DFT-LDA gives Pd in Fm-3m an average DOS within approximately ±0.2 eV of the Fermi level of 2.128 states/eV per atom, a mean Fermi speed of 2.960 10⁵ m/s, a modulus of rigidity (Hill average) of 59.76 GPa, an E_Hill of 165.1 GPa, an elastic constant C11 of 272.6 GPa and an elastic constant C12 of 211.3 GPa. Experiment gives it a shear modulus of 46 GPa, a Young's modulus of 123 GPa (polycrystal, 293 K), a C11 of 226.51 GPa (single crystal, 220 K) and a C12 of 176.1 GPa (0 K, adiabatic).
r2SCAN meta-GGA gives WNi in P4/mmm (ε_biax = +1.6% in the (001) plane, all other strains zero) an average DOS within approximately ±0.2 eV of the Fermi level of 0.848 states/eV per atom, a mean Fermi speed of 4.195 10⁵ m/s, an E_strain of 12.93 meV/atom and a mean in-plane stress (negative in compression) of 9.738 GPa.
DFT (PBE) predicts that FeCoPd2 in Fm-3m has an average DOS within approximately ±0.2 eV of the Fermi level of 1.259 states/eV per atom, a mean Fermi speed of 2.582 10⁵ m/s, a spin polarization near EF of -84.98 % and a largest on-site spin moment of 3.254 Bohr magnetons.
r2SCAN meta-GGA predicts that a sheet of TiTe2 has an average DOS within approximately ±0.2 eV of the Fermi level of 0.366 states/eV per atom and an average in-plane Young's modulus Y2D of 47.37 N/m.
DFT (PBE) predicts that Fe2Co3Ni3 in P4mm (+1% uniaxial strain along [001]) has an average DOS within approximately ±0.2 eV of the Fermi level of 0.783 states/eV per atom, a spin polarization near EF of -58.32 % and a largest on-site spin moment of 2.681 Bohr magnetons.
WC gives PtNi5Al2 in R-3m (at 6 GPa) an average DOS within approximately ±0.2 eV of the Fermi level of 0.749 states/eV per atom.
DFT (PBE) gives TiTa2W2Cr in C2/m an average DOS within approximately ±0.2 eV of the Fermi level of 0.441 states/eV per atom.
DFT (PBEsol) predicts that AuAg2Sb in P-6m2 has an average DOS within approximately ±0.2 eV of the Fermi level of 0.340 states/eV per atom, a directionally averaged bare plasma frequency of 8.040 eV, a Drude plasma frequency for light polarized in the basal plane of 8.686 eV, a Drude plasma energy ħω_p along the c axis of 6.561 eV, an orientation-averaged ρλ product of 9.619 10⁻¹⁶ Ω m² and a basal-plane ρλ of 8.259 10⁻¹⁶ Ω m².